At the r²SCAN level, tetragonal InCu₄ (space group I4/m, tetragonal) shows a mean atoms-in-molecules (AIM) charge on Cu of -0.09 e and a mean atoms-in-molecules (AIM) charge on In of 0.37 e.